F-43m CuBr(100) on F-43m GaAs(100), fit 2 by HSE06 (remark: not checked against measurements) → hole barrier from CuBr into GaAs 0.23 eV, electron barrier from GaAs into CuBr 1.07 eV [experiment: the interface of GaAs with CuBr: valence band offset = 0.85 eV (GaAs's edge is the higher, photoemission), conduction band offset = 0.74 eV (in size, photoemission)]
1L MoTe₂/W(100) by r²SCAN+rVV10 (remark: the sheet didn't stay whole) → energy per unit area to separate the interface into unrelaxed slabs 2.210 J m⁻², interlayer distance 2.396 Å, contact work function 4.208 eV, vacuum level with the sheet relative to that without it 0.089 eV
P3̄m1 SrMg₂As₂(101̄1) contacted by I4/mcm Zr₂Ni(101) by r²SCAN+rVV10 with HSE06 band edges (remark: this method failed a lab check: a barrier's change between two metals on one substrate) → Schottky barrier height for electrons 0.48 eV, Schottky barrier height for holes 1.38 eV
a-SiO₂/mostly crystalline HfO₂ interface with a 75/25 Na/Li mixed-oxide layer by r²SCAN with HSE06's opening (remark: a learned potential made the glass) → calculated slab band gap 4.601 eV